Simulation summary

[r2SCAN] Al3PBiSb [P3m1, No. 156]: theoretical band gap = 0.15 eV
[HSE06] CrMoSi3C5 [R3m]: theoretical band gap = 0.00 eV
[PBEsol] ordered CaSe0.25Te0.75 [Cmmm, No. 65], ε_[010] = -1.5%, uniaxial: theoretical band gap = 1.31 eV
[LC-ωPBE] CsRbSr2P2 [P4mm, No. 99], in the CsRbSr2As2 lattice: theoretical band gap = 5.99 eV